Computed values

BaCuGaP2 (space group Imma); HSE06; computed E_g 0.4 eV
CuBeGaSe3 (space group Cm); r²SCAN; ΔH_f -0.7 eV/atom
aluminium arsenate (space group P-62c); r²SCAN+rVV10; computed E_g 4.5 eV
SrMnZr2O6 (space group R3), double counting: following, bands: pbesol, kelvin: 600; PBEsol+DMFT at 600 K; percentage of magnetic-ion-derived states at the poorer edge of the DMFT gap E_g, reported as 0 if E_g is zero or set by a wide band 1 %; DMFT average long-lived local moment per Mn atom 4.86 μB
Lu2NiO4 (space group P-1); r²SCAN+U; V/N 13 Å3/atom
V4Mo3O19 (space group P21/m), non-spin-polarized; r²SCAN+rVV10; computed E_g 1.9 eV
strontium hafnate (space group Pnma); r²SCAN; net magnetic moment μ 0.0 Bohr magnetons per atom
TiTa7Fe4Ir6Sn8 (space group Pmm2); r²SCAN+DMFT at 600 K with a fixed double counting, paramagnetic; paramagnetic DMFT band gap 0.0 eV; largest single-axis instantaneous local moment from dynamical mean-field theory 1.80 μB; maximum persistent local magnetic moment along one axis in the paramagnetic state (DMFT) 0.83 μB
AgSbTe3 (space group C2/m); HSE06+D3; V/N 28 Å3/atom
La3GaP4 (space group Cmc21); r²SCAN+rVV10; V/N 26 Å3/atom
Nb3MoMn8Sn4 (space group Pm-3m); r²SCAN; density ρ 8.12 g/cm3; decomposition energy (negative if stable) 44 meV per atom; cohesive energy 4.05 eV/atom; density of states at the Fermi level 0.36 per eV per atom
SrLa2NiTe5 (space group P21/m); r²SCAN; ΔH_f -1.5 eV/atom
TlNbF6 (space group Fm-3m); r²SCAN; shear modulus 3.8 GPa; elastic modulus 10.5 GPa
MnGa3 (space group P42/mnm); r²SCAN; net magnetic moment μ 0.0 Bohr magnetons per atom
B6Sb (space group R-3m); r²SCAN; computed min. direct gap 2.63 eV
HfNbMn3Ga(21-30) slab (space group P63mc); r²SCAN; electron work function 3.9 eV
Mn6CN2 (space group I41/amd); r²SCAN+rVV10; decomposition energy (negative if stable) 50 meV per atom; density of states at the Fermi level 0.37 per eV per atom
FePtSi2 (space group P21/m); r²SCAN; K_0 185 GPa
beta-sodium tetrahydroborate(2 1 0) slab (space group P42/nmc); r²SCAN; γ_surf 0.2 J m⁻²
CeFe2BeB5 (space group Imm2); r²SCAN; ΔH_f -0.4 eV/atom
Ti2GeO2 (space group P1); r²SCAN (remark: the magnetic order is undecided); largest atomic magnetic moment 0.59 μB; magnetization 0.01 T; abs((N_↑ − N_↓)/(N_↑ + N_↓)) at E_F 6 %; energy change from FM to the most stable non-FM ordering 0.0 meV per magnetic atom
Cs5Au6(1 0 5) slab (space group P4/mmm); r²SCAN; γ_surf 0.2 J m⁻²
Ba2CuSe3 (space group P21/c), non-spin-polarized; r²SCAN; density ρ 5.34 g/cm3; cohesive energy 4.19 eV/atom
Mg5TiO6 (space group P31m), non-spin-polarized; r²SCAN; V/N 9 Å3/atom
Mo4RhB4 (space group Pmmm); r²SCAN; computed E_g 0.0 eV
CuFeF6 (space group R32); r²SCAN+U; V/N 12 Å3/atom
MnZn2As2 (space group P-3m1), double counting: fixed, bands: r2scan, kelvin: 600; r²SCAN+DMFT at 600 K with a fixed double counting, paramagnetic; maximum persistent local magnetic moment along one axis in the paramagnetic state (DMFT) 4.42 μB; largest single-axis instantaneous local moment from dynamical mean-field theory 4.47 μB
CaAs2Se4 (space group C2); r²SCAN; V/N 29 Å3/atom
Au2(O2)F6 (space group P-1); r²SCAN+rVV10; largest atomic magnetic moment 0.56 μB; magnetization 0.00 T
ZnAu2GeS4 (space group I-4); r²SCAN; shear modulus 16 GPa; elastic modulus 43 GPa
TaNb2Se5 (space group Cc); r²SCAN+rVV10; ΔH_f -1.0 eV/atom
Mn2CrO6 (space group P42/mnm); r²SCAN+U; K_0 252 GPa